Computed values

Mo3 Te8 W1 [Pmm2, no. 25] (uniaxial strain ε = +2% along [001]) was studied in rev-vdW-DF2, where its volume per atom equals 25.7 Å³ per atom.
Within PET-MAD-S 1.6 (machine-learned potential), Hf4WC5 [R-3m] is found to have a volume per atom of 12.0 Å³ per atom.